Computed values

crystal  symmetry  case  functional  work function Φ [eV]
orthorhombic Sc2RhB6(010)  Pbam, No. 55  Sc termination above RhB  DFT-r2SCAN  3.65
tetragonal Cu7Ag(100)  P4/mmm, No. 123  Cu3Ag termination above 4 Cu  DFT-r2SCAN  4.37
L12 Mn3Rh(110)  -  MnRh termination above 2 Mn  DFT-r2SCAN  4.08
tetragonal AuSn4(103)  I4_1/a, No. 88  AuSn termination above Sn  DFT-r2SCAN  4.28
orthorhombic CaPdSn2(100)  Cmcm, No. 63  CaPdSn2 termination above CaPdSn2  DFT-r2SCAN  3.91
BaSi7N10  Pc  (10-1) surface, ending in half a plane of Si over N  DFT-r2SCAN  5.95
orthorhombic Sr4Ti4O11(011)  Amm2, No. 38  a half layer of O termination above Sr2Ti2O  DFT-r2SCAN  3.91
orthorhombic CeNiGe2(010)  Cmcm, No. 63  Ge termination above Ce  DFT-r2SCAN  4.58